Calculated properties

formula & symmetry & case & functional & remark & result \\
\hline
tetragonal AuCu$_2$ & I4$_1$/amd, No. 141 & - & MACE-MPA-0 (machine-learned potential) & - & average volume per atom 14.1 Å³/atom \\
tetragonal Ba$_3$SiO$_5$ & I4/mcm, No. 140 & Cu$_\text{Si}$, 1 out of 4 & optPBE-vdW & - & total spin moment m$_s$ of the cell 2.999 Bohr magnetons; maximum local spin moment 0.942 Bohr magnetons \\
tetragonal Mn$_3$Fe$_3$Ni$_4$ & P4/mmm, No. 123 & - & MEAM (force field) & - & average volume per atom 11.7 Å³/atom \\
monoclinic CsAsH (010) & C2/m, No. 12 & 14.1 Å thick film & DFT (LDA) & doubtful: it includes the strain energy of another functional's geometry & surface formation energy 0.48 J/m^2 \\
orthorhombic SnGeSSe & Pmmn, No. 59 & - & SG4 & - & calculated E$_g$ 0.00 eV \\
VMo & P4/nmm & (110) surface, 10.8 Å film & r2SCAN+D3(BJ)+SOC & doubtful: it includes the strain energy of another functional's geometry & surface formation energy 3.44 J/m^2 \\
Mg3La4Sc & - & (110) film, about 11 Å thick, with Y for the outermost La & DFT-HSE06 & - & N(E) within ~0.2 eV of E$_F$ 1.013 states/eV per atom \\
orthorhombic Ti$_3$AuC & Cmcm, No. 63 & Si$_\text{C}$, 1 out of 6 & MS-PBEl & doubtful: it includes the strain energy of another functional's geometry & energy of substitution 2.94 eV \\